DFT results

splitting of chemisorbed CH3CNC(CH2)CH2 into adsorbed CH2C(CH2)NCCH2 and a hydrogen adatom on Al-terminated θ-CuAl2(001) / r2SCAN+rVV10//rev-vdW-DF2 (remark: the same calculation in rev-vdW-DF2 missed its lab check; the surface itself rearranges) / E_a from the adsorbed reactant: 0.96 eV
reaction cyclo[CH(Si)CHCHCHCH]* → (Cp)* + Si* on Si-terminated TaSi2(10-12) / optB88-vdW//rev-vdW-DF2 (remark: the same calculation in rev-vdW-DF2 missed its lab check) / E_a from the adsorbed reactant: 0.96 eV